First-principles data

LAK with a full core hole on r²SCAN geometries gives the O atom (of those within 4 Å) whose 1s level changes most at an O vacancy (charge 0) in amorphous Ga-Zn oxide (Ga:Zn = 1:5) (remark: such values missed their lab check; a learned potential made the glass; some sites include a lasting rearrangement of the glass) a ⟨E_onset⟩ of the O K edge (mean of 3 sites coordinated to 3 Zn, σ_abs = 0.25 Mb, broadening 1 eV, aligned to exp. ZnO peak) of 531.34 eV, a ⟨E_onset⟩ of the O K edge (mean of 9 sites coordinated to 4 Zn, σ_abs = 0.25 Mb, broadening 1 eV, aligned to exp. ZnO peak) of 531.69 eV, an O K-edge XAS centroid (528–548 eV, 1 eV broadening, calibrated to the measured ZnO peak, averaged over 28 sites) of 538.65 eV, an O K-edge absorption centroid (528–548 eV, 1 eV broadening, calibrated to the measured ZnO peak, minimum over 28 sites) of 538.37 eV, a centroid energy Ec of the O K-edge X-ray absorption spectrum (integration window 528–548 eV, 1 eV broadening, measured ZnO peak as energy calibrant, largest value for 28 sites) of 538.96 eV and a site-to-site scatter of the normalized first moment of the O K-edge absorption spectrum (1σ, 28 sites) of 0.14 eV.

DFT-r2SCAN gives an O atom (of a hydroxyl; neighbours Ga at 1.86 Å (which has 4 O), Ga at 1.88 Å (5 O); H at 0.994 Å; 0.99 Å from the defect) at interstitial H (charge +1; as a hydroxyl; nearest metals Ga at 2.5 Å, Ga at 2.6 Å, Ga at 2.8 Å, Ga at 2.9 Å and In at 3.1 Å) in amorphous InGaO_x (In/Ga = 1/2) (remark: not checked against measurements; a learned potential made the glass; includes a lasting rearrangement of the glass; without the cell's charged background, about 0.2 eV higher per unit of positive charge; with the core hole its sign may differ) an initial-state contribution to the O 1s binding energy shift from the average over O atoms in the defect-free film of 0.82 eV and an initial-state oxygen 1s core-electron binding energy minus that of the same atom without the defect of 0.78 eV.

DFT-r2SCAN predicts that a Ga atom (bonded to 4 O; 3.60 Å from the defect) (the lower in coupling of 2 such) at an O vacancy holding one H (charge +1; as H on metal; the missing O was bonded to 1 Ga and 3 Zn; nearest metals Ga at 1.8 Å, Zn at 2.3 Å, Zn at 2.4 Å, Zn at 2.5 Å and Zn at 3.6 Å) in amorphous GaZnO_x (Ga/Zn = 1/2) (remark: such values missed their lab check; a learned potential made the glass; the sign means little, as η is near 1) has a ⁷¹Ga quadrupolar coupling constant C_Q of 9.6 MHz and an electric field gradient asymmetry parameter of 0.99.

r²SCAN+rVV10 predicts that a shorted capacitor of wurtzite AlN (0001) between Ti-ended TiN(111) electrodes (8 cation planes thick, rock-salt TiN strained to fit the film, abrupt single-domain model, with 1 N added for each outermost cation at its top interface, polarized toward the top interface, at the interface that the polarization points away from) (remark: not checked against measurements) has a N_contacts/A for N(film)–Ti(electrode) of 12.0 per nm², a shortest N(film)–Ti(electrode) distance of 2.03 Å, an average N(film)–Ti(electrode) contact distance of 2.03 Å, a N_contacts/A for Al(film)–Ti(electrode) of 36.0 per nm², a shortest Al(film)–Ti(electrode) distance of 3.18 Å and an average Al(film)–Ti(electrode) contact distance of 3.18 Å.